[r2SCAN+rVV10] Zr₃Tl₄Te₈ (P4₁32, cubic): volume = 34.0 Å³/atom
[r2SCAN+U] rhombohedral FeF₃ (R-3c, rhombohedral): largest atomic moment = 4.08 μB, magnetisation = 0.00 T, lead of parallel spins over the best other order = -134.6 meV per magnetic atom; vs experiment: ordered moment 4.45 μB (rhombohedral, for Fe, neutron diffraction), saturation magnetisation 0.004 T (300 K, weak net moment of antiferromagnet)
[r2SCAN meta-GGA] IrOsRe₂ (P-6m2, hexagonal): reflectance at 58.4 nm by TDDFT = 44.9 %, reflectance at 30.4 nm by TDDFT = 0.96 %, depth of absorption at 58.4 nm by TDDFT = 3.6 nm, depth of absorption at 30.4 nm by TDDFT = 22.3 nm
[HSE06, with r2SCAN's spin-orbit correction] ordered Ga₀.₅Al₀.₅N (Pmn2₁, orthorhombic), wavelength: 248, thickness: 2000, diameter: 50, bias: 3, gap: HSE06, bands: semilocal: calculated band gap in the photodiode = 4.30 eV
[r2SCAN+D4] SiS (Cmc2₁, orthorhombic): lattice thermal conductivity along a at 300 K by the Boltzmann equation in r2SCAN = 16.34 W/(m K), lattice thermal conductivity along b at 300 K by the Boltzmann equation in r2SCAN = 0.98 W/(m K), lattice thermal conductivity along c at 300 K by the Boltzmann equation in r2SCAN = 13.98 W/(m K), share of the heat-carrying phonons' scattering that is by four-phonon collisions at 300 K by the Boltzmann equation in r2SCAN = 22.7 %, free path beyond which half of the heat is carried at 300 K by the Boltzmann equation in r2SCAN = 18.2 nm, mean lattice thermal conductivity with one isotope of each element at 300 K by the Boltzmann equation in r2SCAN = 10.56 W/(m K)
[r2SCAN meta-GGA] Zr2Nb (P-3m1): shear modulus = 23 GPa, Young's modulus = 65 GPa
[r2SCAN+rVV10, from the optical spectrum] Hf₄Ga₄N₄S₃ (P-3m1, trigonal): plasma energy of the free electrons = 3.72 eV
[AMSET (on HSE06's bands)] CeBaN₂ (P6₃/mmc, hexagonal): mobility of electrons in the photodiode = 94.3 cm²/(V s), mobility of holes in the photodiode = 45.3 cm²/(V s)
[r2SCAN+rVV10, without spin-orbit coupling, averaged at 300 K, over all directions] KNbS2 (P63/mmc): mean hole mass = 0.55 mₑ
[r2SCAN+rVV10] GeNbCl6F2 (C2/m): net magnetic moment = 0.00 μB/atom
[r2SCAN meta-GGA] (100) PtYSb surface (F-43m, cubic): work function = 3.75 eV
[r2SCAN+U] V₃IrO₉ (C2/c, monoclinic): density = 4.07 g/cm³, energy above competing phases = 17 meV/atom
[r2SCAN meta-GGA] BiLuO₃ (R3c, rhombohedral): lattice thermal conductivity in its best direction at 300 K by the Boltzmann equation in r2SCAN = 3.50 W/(m K)
[r2SCAN+rVV10] InS (R3m, rhombohedral): calculated Kane energy of the transition across the least direct gap = 2.75 eV
[HSE06 hybrid DFT] Mo₂ZrO₈ (C2/c, monoclinic): calculated least direct gap = 4.03 eV
[r2SCAN meta-GGA] Zn2Be7S8 (P-4m2): volume = 15.8 Å³/atom
[r2SCAN+rVV10] LiBeSb (P63mc): shear modulus = 54 GPa, Young's modulus = 125 GPa
[r2SCAN meta-GGA] PdBe₂Se₃ (P4₂/mmc, tetragonal): net magnetic moment = 0.00 μB/atom
[r2SCAN+rVV10] ordered LiMgIn₀.₅Ga₁.₅AlTe₄ (P2₁, monoclinic): formation energy = -0.66 eV/atom
[r2SCAN+U with independent particles and r2SCAN+U's gap, at long wavelengths] MnTcO3 (Pnma): long-wave birefringence by independent particles = 0.360, long-wave refractive index by independent particles = 2.88
[r2SCAN meta-GGA] Ta₁₇TiC₉ (R3m, rhombohedral): net magnetic moment = 0.00 μB/atom
[r2SCAN meta-GGA] (01-13) Zr₃C₂N surface (P-3m1, trigonal): surface energy = 2.00 J/m2
[at 0 K, r2SCAN] TaTiAlO₆ (Pc, monoclinic): largest clamped Pockels coefficient r = 5.38 pm/V, largest clamped n³r = 72.1 pm/V, largest clamped n³r over the permittivity along the field = 1.53 pm/V
[r2SCAN+D3] Mo4BS8Br3 (P-6): volume = 21.6 Å³/atom
[r2SCAN+rVV10] GaSi₂Se (P-3m1, trigonal): formation energy = -0.33 eV/atom
[r2SCAN meta-GGA] Ir₄OsNiLi₂ (Pmm2, orthorhombic): volume = 13.2 Å³/atom
[HSE06 hybrid DFT] GdSiBO₅ (P2₁/c, monoclinic): calculated band gap = 6.84 eV
[r2SCAN+rVV10] Sn₂CuIrRhZr₂Li (P3m1, trigonal): net magnetic moment = 0.00 μB/atom
[r2SCAN meta-GGA] (21-31) InLu₃O₆ surface (R-3, rhombohedral): ionization energy = 5.11 eV
[r2SCAN meta-GGA] TiMgCu₂S₄ (I-4, tetragonal): net magnetic moment = 0.00 μB/atom
[a photodiode's simulation (drift-diffusion, with HSE06's gap and AMSET on r2SCAN's bands)] Ca2LaGa3O8 (Pmc21), wavelength: 193, thickness: 2000, diameter: 80, bias: 5, gap: HSE06, bands: semilocal: photodiode bandwidth = 4.66 GHz, quantum efficiency at 193 nm = 100 %, bandwidth-efficiency product = 4.66 GHz, saturation current density = 631.9 A/cm²
[r2SCAN meta-GGA] Be₂SiSe₄ (I-42m, tetragonal): volume = 20.3 Å³/atom